Mg3ZnO4 [Cmmm] was studied in GW (G₀W₀@PBE), where its calculated band gap equals 5.3 eV.